Task: estimate the HSE06 + spin-orbit coupling result for the interface of InAlAs (In fraction 0.75) with InAlAs (In fraction 0.3125) on InP(001).
Answer: electron barrier from the first layer into the second 0.612 eV, hole barrier from the first layer into the second 0.218 eV, calculated first layer's gap 0.878 eV and calculated second layer's gap 1.71 eV

Task: estimate the HSE06 + spin-orbit coupling result for the interface of InGaAs (In fraction 0.625) with In0.4375Al0.3125Ga0.25As0.625Sb0.375 on InP(001).
Answer: electron barrier from the first layer into the second 0.588 eV, hole barrier from the first layer into the second -0.244 eV, calculated first layer's gap 0.536 eV and calculated second layer's gap 0.880 eV

Q: What does HSE06 + spin-orbit coupling give for the interface of In0.375Ga0.625As0.625P0.375 with InAlP (In fraction 0.4375) on GaAs(001)?
A: The electron barrier from the first layer into the second is 0.189 eV, the hole barrier from the first layer into the second is 0.735 eV, the calculated first layer's gap is 1.25 eV and the calculated second layer's gap is 2.18 eV.

Task: estimate the HSE06 + spin-orbit coupling result for the interface of aluminum nitride with InAlN (In fraction 0.0625) on GaN(0001).
Answer: electron barrier from the first layer into the second -0.404 eV, calculated first layer's gap 5.08 eV and calculated second layer's gap 4.72 eV